Formula & Space group & Case & Method & Remark & Result \\
\hline
tetragonal Ga$_2$Sn$_4$BiAs & #82 & - & GGA-PBEsol & - & density of states within about 0.4 eV of the Fermi energy 0.148 states/eV per atom; Voigt–Reuss–Hill shear modulus 20.59 GPa; polycrystalline Young's modulus (Hill) 53.51 GPa; highest zone-center phonon frequency of the computed cell 222.3 cm-1; formation energy referenced to the I-42d phases of GaSn$_2$Bi and GaSn$_2$As 11.72 meV per atom; isotropic Poisson ratio (VRH) 0.299 \\
orthorhombic RbBa$_2$TaO$_5$ & #71 & - & MACE-MPA-0 (machine-learned potential) & - & incompressibility 71 GPa \\
hexagonal Ca$_2$Pd & #189 & (10-10) surface plane, 13.6 Å film & PET-OMat-S (machine-learned potential) & - & γ$_{surf}$ 0.38 J/m2 \\
orthorhombic Sn$_2$CdTeS$_2$ & #63 & - & HSE & - & formation energy -0.34 eV atom⁻¹ \\
Sr3AuIn3Ge2 & P-62m & (10-10) surface, 6.5 Å film & GGA-PBEsol & - & γ$_{surf}$ 0.89 J/m2 \\
Y3Sc2 & R-3m & neutral Sc vacancy, 35-atom cell, Y-rich & r²SCAN & - & defect formation enthalpy ΔH$_f$ 1.96 eV \\
tetragonal Mg$_2$TiSn & #123 & point defect Cd$_{\mathrm{Mg}}$, 1 in 16 & GGA-PBEsol & - & density of states within about 0.4 eV of the Fermi energy 0.648 states/eV per atom \\
hexagonal Zr$_3$MnAl$_3$Si$_2$ & #189 & point defect Mn$_{\mathrm{Si}}$[0], 27-atom cell & HSE & - & density of states within about 0.4 eV of the Fermi energy 0.354 states/eV per atom \\
trigonal Si$_4$CGe$_3$ & #156 & (11-20) surface plane, 9.2 Å film & r²SCAN & - & ionisation energy 4.98 eV \\
trigonal ordered GaSb$_{0.875}$P$_{0.125}$ & #156 & - & BEEF-vdW & - & average volume per atom 29.3 Å³ per atom \\
BaLaAl2O6 & Fm-3m & neutral O vacancy, 40-atom cell & GGA-PBEsol & - & density of states within about 0.4 eV of the Fermi energy 0.499 states/eV per atom \\
La3Ni3Ge2 & Cmcm & (110) surface, 7.8 Å film & optB88-vdW & doubtful: it includes the strain energy of another functional's geometry & γ$_{surf}$ 1.34 J/m2 \\